First-principles data

According to r²SCAN, one hydrogen atom at an oxygen vacancy site in amorphous InGaZnO4 with a low density of 5.53 g/cm³ (defect charge 0, H bridging Ga and In at 1.68 and 1.92 Å respectively, H to nearest O 2.67 Å) (remark: a learned potential made the glass) has a Bader net charge on hydrogen of -0.48 e.